DFT results

DFT-LDA run on Sn13C (I-4m2, no. 119) finished: computed band gap = 0.00 eV
OFR2 run on Pt2ZnSn4 (R-3m, no. 166) finished: formation energy = -0.39 eV/atom